First-principles data

With r2SCAN, we obtain for Al1 Ga2 N3 (Imm2, No. 44) (under an applied pressure of 8 GPa) an incompressibility of 232 GPa. With PBE, we obtain for Al2 Ga1 In1 O6 (R3, No. 146) (+1.6% biaxial strain in (0001), no Poisson relaxation) a mean nearest-neighbor separation of 1.960 Å, a distance from indium to the closest atom in its first coordination shell of 2.122 Å and a maximum distance from In to its first-shell neighbors of 2.306 Å. With PET-MAD-S 1.6 (machine-learned potential), we obtain for Ag1 Mo1 (Cmmm, No. 65) a lowest zone-centre optic mode frequency (negative when imaginary) of 57.25 cm^-1. Calculations on Ge1 O8 Si3 (Pmmm, No. 47) (+1.5% [001]/[100] shear strain) with rigid-ion Morse (force field) yield an energy relative to the unstrained structure of 0.651 meV atom⁻¹ and a shear stress σ_s of 1.647 GPa.